formula, space group, functional, remark, result
CaCuIn3, Pnma, r²SCAN+rVV10, -, degree of elongation of the equilibrium particle shape 1.03; flatness of the equilibrium crystal shape 1; relative area of the most exposed facet family in the Wulff construction 25 %; ⟨γ⟩_Wulff 0.896 J m-2; formation energy E_f of 5 nm NPs -0.183 eV per atom; ECS sphericity 0.96
double perovskite YBa₂SbO₆, #225, r2SCAN, -, degree of elongation of the equilibrium particle shape 1; flatness of the equilibrium crystal shape 1; ⟨γ⟩_Wulff 1.28 J m-2; formation energy E_f of 5 nm NPs -2.797 eV per atom; ECS sphericity 0.922
GaCoFe₆, #123, r2SCAN, -, degree of elongation of the equilibrium particle shape 1; flatness of the equilibrium crystal shape 1.077; ⟨γ⟩_Wulff 2.36 J m-2; formation energy E_f of 5 nm NPs 0.111 eV per atom; ECS sphericity 0.97
MgCu₂SiS₄, #121, r²SCAN+rVV10, with most of the surface rearranged, degree of elongation of the equilibrium particle shape 1; flatness of the equilibrium crystal shape 1.31; relative area of the most exposed facet family in the Wulff construction 28 %; ⟨γ⟩_Wulff 0.772 J m-2; formation energy E_f of 5 nm NPs -0.734 eV per atom; ECS sphericity 0.95
Nb₃Te₂, #139, r²SCAN+D4, -, degree of elongation of the equilibrium particle shape 1; flatness of the equilibrium crystal shape 4.42; relative area of the most exposed facet family in the Wulff construction 68 %; ⟨γ⟩_Wulff 0.41 J m-2; formation energy E_f of 5 nm NPs -0.317 eV per atom; ECS sphericity 0.66
MgNiO2, P4/mmm, r2SCAN, -, degree of elongation of the equilibrium particle shape 1.04; flatness of the equilibrium crystal shape 1; relative area of the most exposed facet family in the Wulff construction 67 %; ⟨γ⟩_Wulff 1.13 J m-2; formation energy E_f of 5 nm NPs -1.996 eV per atom; ECS sphericity 0.81
Mo₅Ge₃, #140, r2SCAN, -, degree of elongation of the equilibrium particle shape 1.02; flatness of the equilibrium crystal shape 1; relative area of the most exposed facet family in the Wulff construction 27 %; ⟨γ⟩_Wulff 1.81 J m-2; formation energy E_f of 5 nm NPs 0.107 eV per atom; ECS sphericity 0.96
WHg₂O₄, #15, r²SCAN+rVV10, -, degree of elongation of the equilibrium particle shape 1.37; flatness of the equilibrium crystal shape 1.244; relative area of the most exposed facet family in the Wulff construction 27 %; ⟨γ⟩_Wulff 0.51 J m-2; formation energy E_f of 5 nm NPs -1.448 eV per atom; ECS sphericity 0.91